First-principles data

crystal  space group  case  theory  calculated band gap [eV]
ordered In0.5Ga0.5AlO3  R3  (10-10) biaxial strain, ε∥ = -3.6%, ε⊥ = 0  HSE06@PBE  5.60